Simulation summary

crystal, case, theory, remark, change from the bulk in the spacing between cation layers 1 and 2 (counted from the polarization's positive face) [%], change from the bulk in the spacing between cation layers 2 and 3 (counted from the polarization's positive face) [%], change from the bulk in the spacing between cation layers 3 and 4 (counted from the polarization's positive face) [%], change from the bulk in the spacing between cation layers 4 and 5 (counted from the polarization's positive face) [%], change from the bulk in the spacing between cation layers 6 and 7 (counted from the polarization's positive face) [%]
unsupported (011) nanosheet comprising 12 cationic layers of orthorhombic Pca21-HfO2, "bare slab, polar direction along c", r²SCAN+rVV10, this method missed its lab check; it may have no barrier to the lower form; only metastable, -25.0, 15.5, -5.1, 4.3, 2.3